Computed values

## NbSiO4 (I41/amd), calculated at 600 K
r2SCAN results
100 × F_cubic/F_harmonic at classical thermal displacements: 16
percentage of the inverse lifetime of heat-carrying phonons due to four-phonon collisions: 10
coherences' conductivity κC as a percentage of total lattice thermal conductivity: 6

## BiCa2Ba2AsO (I4mm)
r2SCAN+rVV10 and r2SCAN results
average LO phonon energy: 24 meV